First-principles data

Crystal  Case  Functional  Remark  Electric quadrupole coupling constant C_Q of the O-17 nucleus [MHz]
low-density amorphous structure of InGaZnO4 at 4.75 grams per cubic centimetre  O atom (bonded to 2 Ga and 1 Zn; 3.28 Å from the defect) at interstitial H (charge +1; as a hydroxyl; nearest metals Zn at 2.4 Å, Ga at 2.5 Å, Zn at 2.7 Å, Zn at 3.3 Å and Zn at 3.3 Å)  HSE06 on r2SCAN geometries  such values missed their lab check; a learned potential made the glass; includes a lasting rearrangement of the glass; the sign means little, as η is near 1  -5.18